With r2SCAN+rVV10, we obtain for orthorhombic K2NaInSb2 (space group Cmce, orthorhombic) a mean K Bader volume of 24.7 Å³, a mean Na Bader volume of 10.1 Å³, a mean In Bader volume of 27.2 Å³ and a mean Sb Bader volume of 56.5 Å³.

Calculations on rhombohedral Zr5Ga2C3 (space group R-3m, rhombohedral) with r²SCAN yield a mean Zr Bader volume of 13.5 Å³, a mean Ga Bader volume of 25.4 Å³ and a mean C Bader volume of 14.7 Å³.

With r²SCAN, we obtain for tetragonal NiRh18Zn10B8 (space group P4/mbm, tetragonal) a mean Ni Bader volume of 10.9 Å³, a mean Rh Bader volume of 15.2 Å³, a mean Zn Bader volume of 10.9 Å³ and a mean B Bader volume of 6.6 Å³.

Calculations on RhIr3Al4 (space group I4/mmm) with r²SCAN yield a mean Rh Bader volume of 19.8 Å³, a mean Ir Bader volume of 23.3 Å³ and a mean Al Bader volume of 4.3 Å³.